Calculated properties

At the LDA level, monoclinic ordered In0.75Al0.25As (space group Cc, No. 9) shows an E_rel (reference: Cm ordering, 42% unlike pairs) of 0.097 meV atom⁻¹. According to HSE06, SnSi3Ge4 (space group Cc) (remark: doubtful: it includes the strain energy of another functional's geometry) has an E_rel (reference: Cm ordering, 42% unlike pairs) of -5.326 meV atom⁻¹. At the GFN1-xTB (tight binding) level, monoclinic ordered Al0.25Ga0.75N (space group Cc, No. 9) shows an E_rel (reference: Cm ordering, 42% unlike pairs) of 0.322 meV atom⁻¹.